- monoclinic TlSnBr<sub>2</sub>F (P2<sub>1</sub>/m, no. 11): r²SCAN+rVV10 shifted to the HSE06 gap photon energy at which the direct absorption coefficient reaches 1 μm⁻¹ 3.52 eV, computed optical absorption onset relative to E<sub>g</sub> 0.27 eV, photon energy at which the direct absorption coefficient reaches 10 μm⁻¹ 3.82 eV, α<sub>direct</sub> at λ = 589 nm 0.00 per μm, ideal solar cell efficiency η (thickness L = 0.5 μm, direct absorption) 1.1 %
- monoclinic Li<sub>4</sub>InSbO<sub>6</sub> (C2, no. 5): r²SCAN shifted to the HSE06 gap photon energy at which the direct absorption coefficient reaches 1 μm⁻¹ 5.26 eV, computed optical absorption onset relative to E<sub>g</sub> 0.41 eV, photon energy at which the direct absorption coefficient reaches 10 μm⁻¹ 5.78 eV, α<sub>direct</sub> at λ = 589 nm 0.00 per μm, ideal solar cell efficiency η (thickness L = 0.5 μm, direct absorption) 0.0 %
- tetragonal LaRhPtIn<sub>2</sub> (P4/nmm, no. 129): r²SCAN enthalpy of formation -0.79 eV atom⁻¹
- rhombohedral nickel(III) fluoride (R-3, no. 148): r²SCAN+U m<sub>e</sub>* (∥ ab) 4.1 m₀, effective electron mass in the c direction 2.0 m₀
- La2Pt2O5 (P42/m): r²SCAN zz component of the La electric-field-gradient tensor in its principal axis system 7.14 ×10²¹ V/m², η<sub>Q</sub>(La) 0.95, La NQCC (absolute value) 35.6 MHz, highest zero-field quadrupole resonance frequency of the La nuclei 6.88 MHz
- rhombohedral Zr<sub>3</sub>Cu<sub>2</sub>Zn<sub>7</sub> (R-3m, no. 166): r²SCAN 4d orbital population per Zr atom (occupied states) 3.5, band center ε_4d − E<sub>F</sub> of occupied Zr states -1.67 eV, 3d orbital population per Cu atom (occupied states) 9.8, band center ε_3d − E<sub>F</sub> of occupied Cu states -3.28 eV, 3d orbital population per Zn atom (occupied states) 9.9, band center ε_3d − E<sub>F</sub> of occupied Zn states -7.44 eV
- monoclinic Li<sub>5</sub>PaSe<sub>5</sub> (C2/m, no. 12): HSE computed E<sub>g</sub>^dir 2.46 eV, bandgap calculated with spin–orbit coupling (SOC) 2.21 eV, computed direct gap E<sub>g</sub>,dir with spin-orbit coupling included 2.21 eV
- monoclinic Ca<sub>2</sub>PdAs (P2<sub>1</sub>/m, no. 11): r²SCAN avg. Bader charge (Ca) 1.37 e, avg. Bader charge (Pd) -1.25 e, avg. Bader charge (As) -1.49 e